First-principles data

## NaLiNb2O6 [R3]
HSE06@PBE results
calculated E_gap: 5.13 eV